DFT results

r2SCAN+rVV10 predicts that a slab of hexagonal wurtzite AlN(0001) in contact on both sides with the N-terminated surface of short-circuited WN(0001) electrodes (8 cation planes thick, NiAs-type WN strained to fit the film, abrupt single-domain model, at the interface that the polarization points away from) (remark: not checked against measurements; an electrode reconstructed) has an areal number density of film Al to electrode W contacts of 3.4 per nm², a smallest interatomic separation between film-side Al and electrode-side W of 3.35 angstrom and an average length of interfacial contacts between Al atoms of the film and W atoms of the electrode of 3.37 angstrom.